Calculated properties

crystal & space group & case & theory & remark & result \\
\hline
Fe$_3$PtNi$_2$(100) surface & Cmmm, #65 & thickness t = 3.7 Å & DFT (LDA) & doubtful: it includes the strain energy of another functional's geometry & surface energy 3.1 J/m2 \\
CaSnF2I2 & P4mm & sheet, 2 layers & HSE06@PBE & - & calculated smallest direct gap 2.836 eV \\
LaCuPt$_4$ & Cmmm, #65 & - & DFT-PBE & doubtful: it includes the strain energy of another functional's geometry & formation energy -0.7 eV/atom \\
ordered Sn$_{0.75}$Ge$_{0.25}$C & - & free-standing 2D crystal & DFT-PBEsol & - & formation energy 1.3 eV/atom \\
ordered W$_{0.5}$Mo$_{0.5}$O$_3$ & Pm, #6 & free-standing 2D crystal, layer number N = 1 & rev-vdW-DF2 & doubtful & ionization energy 9.0 eV \\
magnesium metavanadate(010) surface & C2/m, #12 & thickness t = 6.9 Å & DFT-PBEsol & - & electron affinity 4.9 eV \\
MgZnCdO$_3$ & Cm, #8 & - & DFT (LDA) & - & mean electron effective mass 0.18 m_e \\
ordered Mg$_{0.25}$Cd$_{0.25}$Zn$_{0.5}$O & Pmm2, #25 & Ga at the Cd position (GaCd), doped at 1 in 4, biaxially strained by -3% in the (100) plane (tetragonal {100}) & AM05 & - & substitution energy -1.7 eV \\
ordered CdS$_{0.5}$Se$_{0.5}$(11-20) surface & R3m, #160 & thickness t = 8.4 Å & AM05 & - & electron affinity 4.2 eV \\
Sc$_3$GaO$_6$ & R3, #146 & - & SevenNet-0+D3(BJ) (machine-learned potential) & - & formation energy -3.2 eV/atom \\
ordered Mg$_{0.2}$Zn$_{0.8}$O & C2/m, #12 & Ni at the Zn position (NiZn) (site 1 of 2), on 1 of 12 sublattice sites & DFT-r2SCAN & - & net spin moment of the cell 2 μB; largest spin moment on one atom 1.637 μB \\
iron palladium & R-3m, #166 & - & EAM (force field) & - & bulk modulus 172 GPa \\